Simulation summary

* Cl substituting for Si at the Σ5 (310)[001] symmetric tilt grain boundary in fluorite CoSi2, solute concentration per unit boundary area: 1.12 nm⁻²: RPBE (remark: not checked against measurements; a lower structure may exist) segregation energy relative to the equivalent site in bulk CoSi2 (negative if bound), most stable site -1.97 eV